Computed values

Task: estimate the RPBE on r²SCAN+rVV10 geometries result for an MFM capacitor at V = 0 (film: Pca21 Hf0.5Zr0.5O2 (001), both electrodes: Mo (110)) (8 cation planes thick, ordered alloy, bcc Mo strained to fit the film, abrupt single-domain model, polarization counted from cubic fluorite, with 1/2 O removed for each outermost cation at its top interface, polarized away from the top interface) (remark: not checked against measurements).
Answer: electric field in the film perpendicular to the interfaces (positive in the polarisation direction) -0.2 MV/cm

Q: What does PBEsol on r²SCAN+rVV10 geometries give for a (0001) slab of AlN in the wurtzite structure between the SrO faces of shorted SrNbO3(001) electrodes (8 cation planes thick, cubic perovskite SrNbO3 strained to fit the film, abrupt single-domain model) (remark: not checked against measurements; the electrode is strained by up to 5.7%; an electrode reconstructed; sensitive to spin)?
A: The electric field in the film perpendicular to the interfaces (positive in the polarisation direction) is -16.6 MV/cm.

Q: What does TASK on r²SCAN+rVV10 geometries give for ferroelectric t-BaTiO3(001) (P4mm) between (001)-oriented silver plates with no voltage across them (16 cation planes thick, ending in TiO2 below and BaO above, fcc Ag strained to fit the film, abrupt single-domain model, polarized toward the top interface) (remark: not checked against measurements; carriers spilled into the film in r2SCAN+rVV10, so barriers and fields reflect a pinned band edge, not the interface)?
A: The electric field in the film perpendicular to the interfaces (positive in the polarisation direction) is 0.0 MV/cm.

Q: What does TASK on r²SCAN+rVV10 geometries give for a short-circuited TiN(111)/Hf0.5Zr0.5O2(001)/TiN(111) capacitor with a polar Pca2_1 film and Ti-terminated electrodes (8 cation planes thick, ordered alloy, rock-salt TiN strained to fit the film, abrupt single-domain model, polarization counted from cubic fluorite, with 1/2 O added for each outermost cation at its top interface, polarized away from the top interface) (remark: not checked against measurements; the film became distorted at an interface)?
A: The electric field in the film perpendicular to the interfaces (positive in the polarisation direction) is -1.0 MV/cm.

Q: What does r²SCAN+rVV10 give for a shorted capacitor of polar (Pca21) HfO2 (001) between Au(111) electrodes (8 cation planes thick, fcc Au strained to fit the film, abrupt single-domain model, polarization counted from cubic fluorite) (remark: not checked against measurements; an electrode reconstructed)?
A: The electric field in the film perpendicular to the interfaces (positive in the polarisation direction) is 0.2 MV/cm.

Task: estimate the TASK on r²SCAN+rVV10 geometries result for a shorted capacitor of polar (Pca21) Hf0.5Zr0.5O2 (001) between Si-ended CoSi2(001) electrodes (8 cation planes thick, ordered alloy, fluorite-type CoSi2 strained to fit the film, abrupt single-domain model, polarization counted from cubic fluorite, with 1 O removed for each outermost cation at its top interface, polarized away from the top interface) (remark: not checked against measurements; the electrode is strained by up to 5.1%).
Answer: electric field in the film perpendicular to the interfaces (positive in the polarisation direction) 0.1 MV/cm

Task: estimate the LDA on r²SCAN+rVV10 geometries result for a shorted capacitor of polar (Pca21) HfO2 (001) between Pt(111) electrodes (8 cation planes thick, fcc Pt strained to fit the film, abrupt single-domain model, polarization counted from cubic fluorite) (remark: not checked against measurements; the electrode is strained by up to 6.2%; an electrode reconstructed).
Answer: electric field in the film perpendicular to the interfaces (positive in the polarisation direction) 1.3 MV/cm

Q: What does PBEsol on r²SCAN+rVV10 geometries give for an MFM capacitor at V = 0 (film: Pca21 Hf0.5Zr0.5O2 (001), both electrodes: W (110)) (8 cation planes thick, ordered alloy, bcc W strained to fit the film, abrupt single-domain model, polarization counted from cubic fluorite, with Al in place of all the outermost cations and 1/2 O removed for each outermost cation at its top interface, polarized toward the top interface) (remark: not checked against measurements)?
A: The electric field in the film perpendicular to the interfaces (positive in the polarisation direction) is -0.6 MV/cm.

Task: estimate the r²SCAN+rVV10 result for ferroelectric t-BaTiO3(001) (P4mm) between (001)-oriented vanadium plates with no voltage across them (16 cation planes thick, ending in TiO2 below and BaO above, bcc V strained to fit the film, abrupt single-domain model, polarized away from the top interface, reached by spontaneous reversal from the opposite polarity) (remark: not checked against measurements; the electrode is strained by up to 5.9%; carriers spilled into the film in r2SCAN+rVV10, so barriers and fields reflect a pinned band edge, not the interface).
Answer: electric field in the film perpendicular to the interfaces (positive in the polarisation direction) 1.3 MV/cm

Q: What does LDA on r²SCAN+rVV10 geometries give for ferroelectric t-PbTiO3(001) (P4mm) between (001)-oriented platinum plates with no voltage across them (17 cation planes thick, ending in TiO2, fcc Pt strained to fit the film, abrupt single-domain model, with Hf in place of all the outermost cations at its top interface, polarized away from the top interface) (remark: not checked against measurements; a band edge may be pinned at the Fermi level)?
A: The electric field in the film perpendicular to the interfaces (positive in the polarisation direction) is -0.3 MV/cm.

Task: estimate the TASK on r²SCAN+rVV10 geometries result for ferroelectric t-PbTiO3(001) (P4mm) between (001)-oriented rhodium plates with no voltage across them (17 cation planes thick, ending in PbO, fcc Rh strained to fit the film, abrupt single-domain model) (remark: not checked against measurements).
Answer: electric field in the film perpendicular to the interfaces (positive in the polarisation direction) -1.0 MV/cm

Task: estimate the TASK on r²SCAN+rVV10 geometries result for a tetragonal PbTiO3(001) film (space group P4mm) between two short-circuited SrO-terminated SrRuO3(001) electrodes (25 cation planes thick, ending in TiO2, cubic perovskite SrRuO3 strained to fit the film, abrupt single-domain model) (remark: not checked against measurements; sensitive to spin; carriers spilled into the film in r2SCAN+rVV10, so barriers and fields reflect a pinned band edge, not the interface).
Answer: electric field in the film perpendicular to the interfaces (positive in the polarisation direction) -4.8 MV/cm

Task: estimate the LDA on r²SCAN+rVV10 geometries result for a polar orthorhombic HfO2(111) thin film (space group Pca2_1) with silicon-terminated NiSi2(111) top and bottom electrodes shorted together (6 cation planes thick, fluorite-type NiSi2 strained to fit the film, abrupt single-domain model, polarization counted from cubic fluorite) (remark: not checked against measurements; the electrode is strained by up to 6.5%).
Answer: electric field in the film perpendicular to the interfaces (positive in the polarisation direction) 2.8 MV/cm

Q: What does self-consistent HSE06 on r²SCAN+rVV10 geometries give for a wurtzite ZnO(0001) capacitor with short-circuited Pt(111) electrodes (8 cation planes thick, fcc Pt strained to fit the film, abrupt single-domain model) (remark: not checked against measurements; carriers spilled into the film in r2SCAN+rVV10, so barriers and fields reflect a pinned band edge, not the interface; a hybrid is unreliable in the metal)?
A: The electric field in the film perpendicular to the interfaces (positive in the polarisation direction) is 4.1 MV/cm.

Q: What does LDA on r²SCAN+rVV10 geometries give for an MFM capacitor at V = 0 (film: Pca21 ZrO2 (001), both electrodes: Ir (111)) (8 cation planes thick, fcc Ir strained to fit the film, abrupt single-domain model, polarization counted from cubic fluorite) (remark: not checked against measurements; the electrode is strained by up to 6.2%)?
A: The electric field in the film perpendicular to the interfaces (positive in the polarisation direction) is -1.5 MV/cm.

Task: estimate the TASK on r²SCAN+rVV10 geometries result for a shorted capacitor of wurtzite Al0.67Sc0.33N (0001) between Pt(111) electrodes (16 cation planes thick, ordered alloy with zigzag chains of the rarer cation, fcc Pt strained to fit the film, abrupt single-domain model) (remark: not checked against measurements).
Answer: electric field in the film perpendicular to the interfaces (positive in the polarisation direction) 0.9 MV/cm

Task: estimate the RPBE on r²SCAN+rVV10 geometries result for a shorted MIM structure with nickel-terminated NiAl(001) plates and a (001)-oriented P4mm BaTiO3 insulator (17 cation planes thick, ending in TiO2, CsCl-type NiAl strained to fit the film, abrupt single-domain model) (remark: not checked against measurements; carriers spilled into the film in r2SCAN+rVV10, so barriers and fields reflect a pinned band edge, not the interface).
Answer: electric field in the film perpendicular to the interfaces (positive in the polarisation direction) -1.0 MV/cm

Task: estimate the LDA on r²SCAN+rVV10 geometries result for a wurtzite Al0.67Sc0.33N(0001) capacitor with short-circuited Al(111) electrodes (8 cation planes thick, ordered alloy with zigzag chains of the rarer cation, fcc Al strained to fit the film, abrupt single-domain model, with 1/3 H added for each outermost cation at its top interface, polarized away from the top interface) (remark: not checked against measurements; an electrode reconstructed).
Answer: electric field in the film perpendicular to the interfaces (positive in the polarisation direction) 0.6 MV/cm

Task: estimate the RPBE on r²SCAN+rVV10 geometries result for an IrAl(110)/Pca2_1-ZrO2(001)/IrAl(110) heterostructure under short-circuit boundary conditions (8 cation planes thick, CsCl-type IrAl strained to fit the film, abrupt single-domain model, polarization counted from cubic fluorite) (remark: not checked against measurements; sensitive to the k-mesh).
Answer: electric field in the film perpendicular to the interfaces (positive in the polarisation direction) 0.7 MV/cm

Q: What does r²SCAN+rVV10 give for a wurtzite Ga0.67Sc0.33N(0001) capacitor with short-circuited Pt(111) electrodes (8 cation planes thick, ordered alloy with zigzag chains of the rarer cation, fcc Pt strained to fit the film, abrupt single-domain model) (remark: not checked against measurements)?
A: The electric field in the film perpendicular to the interfaces (positive in the polarisation direction) is 1.5 MV/cm.

Task: estimate the LDA on r²SCAN+rVV10 geometries result for a (0001) slab of Al0.67Sc0.33N in the wurtzite structure between the SrO faces of shorted SrNbO3(001) electrodes (8 cation planes thick, ordered alloy with zigzag chains of the rarer cation, cubic perovskite SrNbO3 strained to fit the film, abrupt single-domain model) (remark: not checked against measurements; an electrode reconstructed; carriers spilled into the film in r2SCAN+rVV10, so barriers and fields reflect a pinned band edge, not the interface).
Answer: electric field in the film perpendicular to the interfaces (positive in the polarisation direction) -12.4 MV/cm

Q: What does LDA on r²SCAN+rVV10 geometries give for an MFM capacitor at V = 0 (film: Pca21 ZrO2 (001), both electrodes: Rh (111)) (8 cation planes thick, fcc Rh strained to fit the film, abrupt single-domain model, polarization counted from cubic fluorite) (remark: not checked against measurements)?
A: The electric field in the film perpendicular to the interfaces (positive in the polarisation direction) is 1.9 MV/cm.

Task: estimate the r²SCAN+rVV10 result for a capacitor at V = 0 (film: wurtzite Al0.67Sc0.33N (0001), both electrodes: VN (111) with N termination) (8 cation planes thick, ordered alloy with zigzag chains of the rarer cation, rock-salt VN strained to fit the film, abrupt single-domain model) (remark: not checked against measurements; an electrode reconstructed; sensitive to spin).
Answer: electric field in the film perpendicular to the interfaces (positive in the polarisation direction) -0.3 MV/cm

Task: estimate the RPBE on r²SCAN+rVV10 geometries result for a short-circuited Mo(110)/ZrO2(001)/Mo(110) capacitor with a monoclinic (P21/c) film (8 cation planes thick, clamped to the polar phase's lattice, twofold axis a along the polar phase's long axis, bcc Mo strained to fit the film, abrupt single-domain model) (remark: not checked against measurements).
Answer: magnitude of E_⊥ in the film 0.2 MV/cm